Calculated properties

According to r2SCAN, an O atom (bonded to 1 In, 1 Ga and 1 Zn at 1.82 to 2.20 Å) in InGaZnO4 quenched into the amorphous state at 3 K ps⁻¹ (defect-free, quenched sample 6) (remark: such values missed their lab check; a learned potential made the glass) has a ¹⁷O NMR quadrupolar coupling parameter C_Q of -2.67 MHz and an electric field gradient asymmetry parameter of 0.51.
According to TASK, interstitial O near the interface of amorphous ZrO2 on amorphous Al2O3 (4.3 Å into the amorphous ZrO2 from interface 1, bonded to 1 O + 2 Zr at charge +2, bonded to 3 Zr at charge -2) (remark: one site in one model; a metastable level in HSE06; the same calculation in HSE06 missed its lab check) has a (0/-1) charge transition level above the VBM of amorphous ZrO2 of 1.54 eV.
According to HSE06 on r²SCAN geometries, an In atom (bonded to 6 O; 3.26 Å from the defect) at interstitial H (charge -1; as H on metal; nearest metals Zn at 1.6 Å, In at 1.8 Å, Zn at 2.4 Å, Zn at 2.9 Å and Zn at 3.1 Å) in amorphous indium zinc oxide with an atomic In:Zn ratio of 1:2 (remark: such values missed their lab check, which had only other elements; a learned potential made the glass; usually not the lowest form at this charge; the sign means little, as η is near 1) has a ¹¹⁵In quadrupole coupling C_Q (eQV_zz/h) of 170 MHz.
At the r²SCAN+rVV10 level, a single Mo adatom on monolayer WS2 under 1.5% of biaxial tension (remark: the adatom is metastable, as it's lower once it enters or rearranges the surface; functionals disagree on its spin) shows a distance to the closest S atom at the energetically most favorable site of 2.64 Å, an elevation above the unadsorbed surface's outermost atom at the energetically lowest site of 1.88 Å, a QTAIM (Bader) charge at the minimum-energy site of 0.50 e and an unsigned Hirshfeld spin moment of the adatom in its ground-state adsorption site of 4.77 Bohr magnetons.